1. BiSe$_2$ (space group C2/m), +0.75% biaxial strain in the (001) plane: r²SCAN+D3(BJ) calculated bandgap energy 0.9 eV
2. Ru$_2$Co$_2$Ni$_5$ (space group C2/m): MACE-MPA-0 (machine-learned potential) bulk modulus B 220 GPa